Calculated properties

Calculations on YRhSn$_2$ in Cmcm, No. 63 with DFT (r2SCAN) yield an Y 4d partial density of states at the Fermi level per eV per Y atom of 0.46, a Rh 4d partial density of states at the Fermi level per eV per Rh atom of 0.42, a Sn 5s partial density of states at the Fermi level per eV per Sn atom of 0.072 and a Sn 5p partial density of states at the Fermi level per eV per Sn atom of 0.20.